Relaxed structures from a DFT study of Zr(CH3)Cp adsorbed on Al-terminated D023-ZrAl3(110)

They can include metastable forms and reference structures, such as a clean host or a free molecule. Learned potentials proposed many of the starting structures, and made any amorphous part.

A slab (Al66C6H8Zr19), relaxed in rev-vdW-DF2 with the first 48 atoms held:
99
Lattice="12.1265 0 0 -0.2084 12.1247 0 0 0 27.5" pbc="T T F"
Al 6.063 0 6
Al 0.993 1.01 6
Al 8.05 2.021 6
Al 2.979 3.031 6
Al 10.036 4.042 6
Al 4.966 5.052 6
Al -0.104 6.062 6
Al 6.952 7.073 6
Al 1.882 8.083 6
Al 8.938 9.094 6
Al 3.869 10.104 6
Al 10.925 11.114 6
Al 3.529 0.505 7.417
Zr 10.662 1.439 7.417
Zr 5.437 2.602 7.417
Al 0.444 3.537 7.417
Al 7.502 4.546 7.417
Zr 2.508 5.481 7.417
Zr 9.41 6.644 7.417
Al 4.416 7.579 7.417
Al 11.474 8.588 7.417
Zr 6.481 9.523 7.417
Zr 1.256 10.685 7.417
Al 8.389 11.62 7.417
Al 6.063 0 8.834
Al 0.993 1.01 8.834
Al 8.05 2.021 8.834
Al 2.979 3.031 8.834
Al 10.036 4.042 8.834
Al 4.966 5.052 8.834
Al -0.104 6.062 8.834
Al 6.952 7.073 8.834
Al 1.882 8.083 8.834
Al 8.938 9.094 8.834
Al 3.869 10.104 8.834
Al 10.925 11.114 8.834
Zr 3.451 0.581 10.25
Al 10.584 1.516 10.25
Al 5.515 2.525 10.25
Zr 0.522 3.46 10.25
Zr 7.423 4.623 10.25
Al 2.43 5.558 10.25
Al 9.488 6.567 10.25
Zr 4.495 7.502 10.25
Zr 11.396 8.665 10.25
Al 6.403 9.599 10.25
Al 1.334 10.608 10.25
Zr 8.467 11.543 10.25
Al 8.053 2.016 11.588
Al 10.032 4.042 11.575
Al -0.104 6.06 11.58
Al 3.87 10.103 11.577
Al 5.856 12.12 11.588
Al 1.01 1.016 11.71
Al 2.969 3.017 11.723
Al 4.978 5.067 11.723
Al 6.943 7.056 11.718
Al 1.892 8.088 11.661
Al 8.94 9.098 11.726
Al 10.923 11.114 11.686
Zr 5.459 2.589 13.047
Zr 2.504 5.485 13.041
Zr 10.674 1.413 13.068
Zr 9.426 6.624 13.056
Al 11.428 8.634 13.103
Zr 6.482 9.515 13.063
Zr 1.258 10.676 13.065
Al 3.481 0.563 13.402
Al 0.513 3.479 13.411
Al 7.439 4.609 13.426
Al 4.441 7.535 13.404
Al 8.49 11.508 13.456
Al 8.06 2.005 14.237
Al 10.039 4.013 14.208
Al -0.098 6.082 14.22
Al 3.882 10.112 14.226
Al 5.874 12.123 14.239
Al 1.849 8.092 14.39
Al 1.033 1.044 14.503
Al 2.986 3.025 14.528
Al 4.969 5.068 14.537
Al 6.905 7.066 14.54
Al 8.921 9.017 14.648
Al 10.949 11.101 14.67
Zr 11.47 8.577 15.931
H -0.013 5.404 16.688
H 11.111 11.962 16.655
C 11.28 10.873 16.784
H 9.526 6.169 16.885
C 11.746 6.332 17.127
H 0.18 10.816 17.196
C 10.382 6.698 17.296
H 10.543 10.582 17.546
C 0.426 7.294 17.805
H 1.509 7.268 17.892
C 10.338 7.877 18.077
C 11.677 8.241 18.397
H 9.436 8.405 18.377
H -0.147 9.098 18.994

A slab (Al66C6H8Zr19), relaxed in rev-vdW-DF2 with the first 48 atoms held:
99
Lattice="12.1265 0 0 -0.2084 12.1247 0 0 0 27.5" pbc="T T F"
Al 6.063 0 6
Al 0.993 1.01 6
Al 8.05 2.021 6
Al 2.979 3.031 6
Al 10.036 4.042 6
Al 4.966 5.052 6
Al -0.104 6.062 6
Al 6.952 7.073 6
Al 1.882 8.083 6
Al 8.938 9.094 6
Al 3.869 10.104 6
Al 10.925 11.114 6
Al 3.529 0.505 7.417
Zr 10.662 1.439 7.417
Zr 5.437 2.602 7.417
Al 0.444 3.537 7.417
Al 7.502 4.546 7.417
Zr 2.508 5.481 7.417
Zr 9.41 6.644 7.417
Al 4.416 7.579 7.417
Al 11.474 8.588 7.417
Zr 6.481 9.523 7.417
Zr 1.256 10.685 7.417
Al 8.389 11.62 7.417
Al 6.063 0 8.834
Al 0.993 1.01 8.834
Al 8.05 2.021 8.834
Al 2.979 3.031 8.834
Al 10.036 4.042 8.834
Al 4.966 5.052 8.834
Al -0.104 6.062 8.834
Al 6.952 7.073 8.834
Al 1.882 8.083 8.834
Al 8.938 9.094 8.834
Al 3.869 10.104 8.834
Al 10.925 11.114 8.834
Zr 3.451 0.581 10.25
Al 10.584 1.516 10.25
Al 5.515 2.525 10.25
Zr 0.522 3.46 10.25
Zr 7.423 4.623 10.25
Al 2.43 5.558 10.25
Al 9.488 6.567 10.25
Zr 4.495 7.502 10.25
Zr 11.396 8.665 10.25
Al 6.403 9.599 10.25
Al 1.334 10.608 10.25
Zr 8.467 11.543 10.25
Al 6.059 0.005 11.588
Al 8.043 2.018 11.575
Al 10.016 4.036 11.64
Al -0.104 6.071 11.622
Al 1.886 8.08 11.554
Al 3.872 10.107 11.585
Al 0.994 1.019 11.692
Al 2.958 3.018 11.743
Al 4.968 5.063 11.715
Al 6.946 7.058 11.722
Al 8.958 9.103 11.725
Al 10.909 11.107 11.717
Zr 9.422 6.632 13.048
Zr 6.477 9.537 13.047
Zr 10.65 1.451 13.054
Zr 5.422 2.608 13.067
Al 0.42 3.572 13.087
Zr 2.497 5.496 13.069
Zr 1.259 10.709 13.059
Al 3.456 0.6 13.416
Al 7.463 4.589 13.396
Al 4.504 7.51 13.425
Al 11.435 8.622 13.405
Al 8.457 11.555 13.421
Al 6.057 0.003 14.241
Al 8.024 2.011 14.219
Al 1.928 8.118 14.171
Al 3.879 10.123 14.232
Al 10.018 4.01 14.359
Al 12.018 6.06 14.408
Al 0.985 1.064 14.517
Al 5.006 5.05 14.546
Al 6.967 7.059 14.535
Al 8.961 9.095 14.539
Al 10.924 11.083 14.534
Al 2.948 3.081 14.68
Zr 0.359 3.583 15.934
H 0.166 7.074 16.348
C 0.201 5.98 16.526
H 10.403 1.331 16.937
H 1.201 5.832 16.984
H 0.851 0.523 17.076
H 11.533 5.804 17.266
C 0.465 1.495 17.384
C 11.225 1.891 17.376
C 1.219 2.515 18.036
C 11.128 3.147 18.02
H 2.287 2.49 18.237
H 10.212 3.716 18.167
C 0.308 3.528 18.436
H 0.568 4.441 18.967

A slab (Al66C6H8Zr19), relaxed in rev-vdW-DF2 with the first 48 atoms held:
99
Lattice="12.1265 0 0 -0.2084 12.1247 0 0 0 27.5" pbc="T T F"
Al 6.063 0 6
Al 0.993 1.01 6
Al 8.05 2.021 6
Al 2.979 3.031 6
Al 10.036 4.042 6
Al 4.966 5.052 6
Al -0.104 6.062 6
Al 6.952 7.073 6
Al 1.882 8.083 6
Al 8.938 9.094 6
Al 3.869 10.104 6
Al 10.925 11.114 6
Al 3.529 0.505 7.417
Zr 10.662 1.439 7.417
Zr 5.437 2.602 7.417
Al 0.444 3.537 7.417
Al 7.502 4.546 7.417
Zr 2.508 5.481 7.417
Zr 9.41 6.644 7.417
Al 4.416 7.579 7.417
Al 11.474 8.588 7.417
Zr 6.481 9.523 7.417
Zr 1.256 10.685 7.417
Al 8.389 11.62 7.417
Al 6.063 0 8.834
Al 0.993 1.01 8.834
Al 8.05 2.021 8.834
Al 2.979 3.031 8.834
Al 10.036 4.042 8.834
Al 4.966 5.052 8.834
Al -0.104 6.062 8.834
Al 6.952 7.073 8.834
Al 1.882 8.083 8.834
Al 8.938 9.094 8.834
Al 3.869 10.104 8.834
Al 10.925 11.114 8.834
Zr 3.451 0.581 10.25
Al 10.584 1.516 10.25
Al 5.515 2.525 10.25
Zr 0.522 3.46 10.25
Zr 7.423 4.623 10.25
Al 2.43 5.558 10.25
Al 9.488 6.567 10.25
Zr 4.495 7.502 10.25
Zr 11.396 8.665 10.25
Al 6.403 9.599 10.25
Al 1.334 10.608 10.25
Zr 8.467 11.543 10.25
Al 8.049 2.022 11.561
Al 12.021 6.069 11.577
Al 1.884 8.09 11.584
Al 3.864 10.101 11.583
Al 5.851 12.117 11.571
Al 1.014 1.02 11.703
Al 2.986 3.036 11.683
Al 10.039 4.043 11.661
Al 4.992 5.072 11.723
Al 6.943 7.056 11.728
Al 8.943 9.09 11.709
Al 10.904 11.078 11.745
Zr 10.639 1.439 12.989
Zr 5.464 2.587 13.045
Zr 2.5 5.505 13.041
Zr 9.426 6.635 13.059
Zr 6.468 9.528 13.05
Zr 1.257 10.688 13.057
Al 3.429 0.594 13.439
Al 0.5 3.468 13.387
Al 7.471 4.593 13.42
Al 4.484 7.517 13.416
Al 11.403 8.671 13.422
Al 8.446 11.542 13.354
Al 8.067 2.004 14.212
Al -0.088 6.087 14.231
Al 1.881 8.105 14.234
Al 3.857 10.118 14.235
Al 5.837 12.117 14.208
Al 10.068 4.104 14.429
Al 3.018 3.084 14.451
Al 4.995 5.065 14.549
Al 8.944 9.103 14.534
Al 6.947 7.054 14.555
Al 10.902 11.125 14.625
Al 0.945 0.998 14.651
Zr 10.582 1.666 15.982
H 7.321 2.274 16.538
C 0.765 1.478 16.727
H 1.85 1.308 16.832
H 7.931 11.829 16.805
C 8.247 1.939 17.011
H 0.621 2.537 17.044
C 8.627 0.581 17.229
H 0.323 0.804 17.484
C 9.149 2.78 17.732
H 9.085 3.862 17.81
C 9.75 0.575 18.087
C 10.074 1.93 18.397
H 10.065 11.813 18.439
H 10.886 2.258 19.044

A slab (Al66C6H8Zr19), relaxed in rev-vdW-DF2 with the first 48 atoms held:
99
Lattice="12.1265 0 0 -0.2084 12.1247 0 0 0 27.5" pbc="T T F"
Al 6.063 0 6
Al 0.993 1.01 6
Al 8.05 2.021 6
Al 2.979 3.031 6
Al 10.036 4.042 6
Al 4.966 5.052 6
Al -0.104 6.062 6
Al 6.952 7.073 6
Al 1.882 8.083 6
Al 8.938 9.094 6
Al 3.869 10.104 6
Al 10.925 11.114 6
Al 3.529 0.505 7.417
Zr 10.662 1.439 7.417
Zr 5.437 2.602 7.417
Al 0.444 3.537 7.417
Al 7.502 4.546 7.417
Zr 2.508 5.481 7.417
Zr 9.41 6.644 7.417
Al 4.416 7.579 7.417
Al 11.474 8.588 7.417
Zr 6.481 9.523 7.417
Zr 1.256 10.685 7.417
Al 8.389 11.62 7.417
Al 6.063 0 8.834
Al 0.993 1.01 8.834
Al 8.05 2.021 8.834
Al 2.979 3.031 8.834
Al 10.036 4.042 8.834
Al 4.966 5.052 8.834
Al -0.104 6.062 8.834
Al 6.952 7.073 8.834
Al 1.882 8.083 8.834
Al 8.938 9.094 8.834
Al 3.869 10.104 8.834
Al 10.925 11.114 8.834
Zr 3.451 0.581 10.25
Al 10.584 1.516 10.25
Al 5.515 2.525 10.25
Zr 0.522 3.46 10.25
Zr 7.423 4.623 10.25
Al 2.43 5.558 10.25
Al 9.488 6.567 10.25
Zr 4.495 7.502 10.25
Zr 11.396 8.665 10.25
Al 6.403 9.599 10.25
Al 1.334 10.608 10.25
Zr 8.467 11.543 10.25
Al 6.065 0.008 11.555
Al 8.054 2.025 11.581
Al 10.034 4.038 11.583
Al 12.019 6.053 11.577
Al 1.877 8.075 11.635
Al 3.867 10.102 11.612
Al 2.972 3.031 11.71
Al 4.976 5.07 11.725
Al 6.928 7.062 11.721
Al 8.938 9.098 11.695
Al 10.911 11.114 11.69
Al 1.027 1.045 11.764
Zr 10.661 1.449 13.05
Zr 5.443 2.602 13.047
Zr 9.411 6.629 13.045
Zr 6.465 9.549 13.041
Zr 1.266 10.657 13.003
Zr 2.491 5.49 13.059
Al 11.416 8.618 13.341
Al 3.472 0.543 13.387
Al 0.52 3.449 13.43
Al 7.427 4.622 13.424
Al 4.44 7.561 13.406
Al 8.471 11.559 13.415
Al 6.101 0.031 14.181
Al 8.06 2.032 14.23
Al 10.039 4.036 14.236
Al 12.01 6.037 14.23
Al 1.855 8.046 14.37
Al 3.913 10.118 14.422
Al 2.985 3.018 14.539
Al 6.918 7.083 14.547
Al 8.927 9.088 14.478
Al 10.973 11.118 14.48
Al 4.965 5.087 14.551
Al 1.009 1.002 14.685
Zr 1.508 10.517 15.987
H 4.927 10.283 16.549
C 3.83 10.373 16.561
H 11.274 8.43 16.77
H 10.409 10.992 16.842
H 3.641 11.384 16.994
C 11.785 9.265 17.247
C 11.377 10.631 17.197
H 3.502 9.599 17.282
C 0.189 11.41 17.941
C 0.835 9.192 18.027
H 0.328 0.351 18.136
H 1.394 8.284 18.244
C 1.165 10.512 18.452
H 2.017 10.786 19.071
